Calculated properties

With rev-vdW-DF2, we obtain for monoclinic CoMg₂Sr₃O₆ in C2 (remark: doubtful: it includes the strain energy of another functional's geometry) an E_mix (ref. SrMgO₂ and SrCoO₂, both P3121) of 10.00 meV/atom.